| crystal | space group | theory | E_f [eV atom⁻¹] |
|---|---|---|---|
| magnesium cadmium zinc sulfide Mg2CdZn3S6 | P3m1 | hybrid DFT (HSE06) | -1.0 |